DFT results

formula & system & theory & remark & reaction energy (each species adsorbed separately) [eV] \\
\hline
CH$_{3}$CH$_{2}$OH* dissociating to CH$_{2}$CH$_{2}$OH* + H* on Ir(111) at 2.5 Me-amd/nm² & 1.61 nm² cell, Me-amd: N,N'-dimethylacetamidinate & RPBE//rev-vdW-DF2 & not checked against measurements & 0.94 \\